Computed values

crystal  space group  theory  bulk modulus B_0 [GPa]
GeO₄Si  No. 65  PW91+U  240